DFT results

ZrPdTe₄ (#164) by DFT-HSE06 -> computed band gap 0.00 eV
MgPb₂S₃ (#71) by B1WC -> computed band gap 1.25 eV
V2MoTi (Immm) by DFT-HSE06 -> computed band gap 0.00 eV
La₇In (#225), +4.5% uniaxial strain along [110], other dimensions held by MS0 -> computed band gap 0.00 eV
ZrNb₂Mo₃ (#123), on the lattice of TiNb2Mo3 by HISS -> computed band gap 0.00 eV
TaPtIn (F-43m) by DD-r2SCANH -> computed band gap 1.43 eV
Ba4Zn2As3P (Cm) by DFT-HSE06 -> computed band gap 1.23 eV
Sc₂InN (#194), on the lattice of Y2InN by HSE03 -> computed band gap 0.00 eV
HAlO₂ (#160) by DSH -> computed band gap 9.48 eV
RbK₂NaBr₄ (#10), +1.5% biaxial strain in the (001) plane by DFT (LDA) -> computed band gap 3.70 eV
CaAg₅Si (#123), on the lattice of CaPd5Si by HSE12s -> computed band gap 0.00 eV
AuBiO₄ (#82) by DFT-HSE06 -> computed band gap 1.83 eV
Mg₃PtPd₂ (#123) by DFT (LDA) -> computed band gap 0.00 eV
ScB3N4 (P-43m) by GW (G₀W₀@PBEsol) -> computed band gap 3.88 eV
Sr₃Ag₂Mg₂P₄ (#164) by HSEsol -> computed band gap 0.74 eV
AgGa₂PTe₂ (#119) by MS2 -> computed band gap 0.38 eV
Ca₂ZnSn (#123) by HSE12s -> computed band gap 0.00 eV
anti-K2NiF4-type Ca₄As₂O, on the lattice of Ca4P2O by DD-RSH-CAM -> computed band gap 1.99 eV
3R-NbS₂ by r2SCAN+D3(BJ)-ATM+SOC -> computed band gap 0.00 eV [lab value: NbS2 (phase not stated): band gap 0 eV (a metal, no gap)]
Hg₃ZnSeTe₃ (#8) by HSEsol -> computed band gap 0.16 eV
Al₂NP (#31), -2% biaxial strain in the (001) plane by mBJ -> computed band gap 1.04 eV
MgIn₂SnO₆ (#146), +1% uniaxial strain along [1-100] by DFT-HSE06 -> computed band gap 3.42 eV
Hf₃N (#182) by HSEsol -> computed band gap 0.00 eV
BeHg3S2Se2 (Fmm2), +2% biaxial strain in the (001) plane by DFT-HSE06 -> computed band gap 1.06 eV
CdSbAs (R3m) by DFT-HSE06 -> computed band gap 0.00 eV
SrPb₂Te₃ (#164) by PBE0-1/3 -> computed band gap 2.55 eV
K₂Li₂TiSe₄ (#21), +1.5% shear strain between [100] and [001] by vdW-DF -> computed band gap 1.72 eV
Au6InSn (P-6m2) by GAM (remark: doubtful: it relaxed to a cell whose proportions differ from the given one's by over 8%) -> computed band gap 0.00 eV
KAuC₂ (#123) by evGW0@r2SCAN -> computed band gap 3.56 eV
NbRuIrCo (#47), at 6 GPa by DFT-r2SCAN -> computed band gap 0.00 eV
rock-salt TiC (#225), +1% uniaxial strain along [110] by PBEsol+DMFT -> computed band gap 0.00 eV
NaAgCdGeSe₄ (#82), -0.5% uniaxial strain along [100] by evGW@r2SCAN -> computed band gap 2.22 eV